We ran r²SCAN+rVV10 on Br12La7P (space group R-3, #148) and found that its B is 19.4 GPa. We ran r²SCAN+rVV10 on BiAsO3 (space group P21/m) and found that its B is 25.1 GPa. When La4Hf3O12 (lanthanum hafnium oxide) (space group P-1, #2) is calculated with r2SCAN, the B is 153 GPa. We ran r²SCAN+U on Co3In2O8 (cobalt indium oxide) (space group C2/m, #12) and found that its B is 198 GPa. When Bi3FO4 (space group P2/c, #13) is calculated with r2SCAN, the B is 32.1 GPa. We ran r2SCAN on ordered Ba1.5Ca0.5SiO4 (space group P-3m1, #164) and found that its B is 91.0 GPa. We ran r2SCAN on La5AuZn4 intermetallic (space group P4/mmm, #123) and found that its B is 53.2 GPa. We ran r²SCAN+rVV10 on La4AgTe2Se (space group P2/m) and found that its B is 59.5 GPa. When Ho(OH)2Cl (space group P21/m) is calculated with r²SCAN+rVV10, the B is 53.5 GPa. We ran r²SCAN+U on Sr4FePtO8 (strontium iron platinum oxide) (space group Cmmm, #65) and found that its B is 116 GPa. We ran r2SCAN on Sr2ScInS5 (strontium scandium indium sulfide) (space group Cmc21, #36) and found that its B is 45.0 GPa. When MgTiPt2Sb2 (magnesium titanium platinum antimonide) (space group I-42d, #122) is calculated with r2SCAN, the B is 127 GPa. When La3AgAu intermetallic (space group Cmcm, #63) is calculated with r2SCAN, the B is 45.1 GPa. We ran r2SCAN on La2MgSnO6 (lanthanum magnesium tin oxide) (space group R-3, #148) and found that its B is 149 GPa. When La5Sn4 intermetallic (space group Pnma, #62) is calculated with r2SCAN, the B is 48.2 GPa. When PdTa4S8 (palladium tantalum sulfide) (space group P63/mmc, #194) is calculated with r2SCAN, the B is 72.2 GPa. When C16H12N2O5Zn (space group P21, #4) is calculated with r²SCAN+rVV10, the B is 11.9 GPa. We ran r2SCAN on sodium niobate (space group Pna21, #33) and found that its B is 105 GPa. Experiment gives NaNbO3 (Pbcm) a bulk modulus of 157.5 GPa (298 K). We ran r2SCAN on cadmium metavanadate (space group C2/m, #12) and found that its B is 21.1 GPa. When N2OTiZn2 (space group Cmc21, #36) is calculated with r2SCAN, the B is 129 GPa. When Ba4RhPd intermetallic (space group P21/c, #14) is calculated with r2SCAN, the B is 21.3 GPa. When C2H7N4O5PZn (space group P21/c, #14) is calculated with r²SCAN+rVV10, the B is 36.5 GPa. We ran r2SCAN on La10Ga3Ge3 (lanthanum gallium germanide) (space group P-62m, #189) and found that its B is 45.4 GPa. We ran r2SCAN on Pb3ZrF10 (lead zirconium fluoride) (space group Cmcm, #63) and found that its B is 78.2 GPa.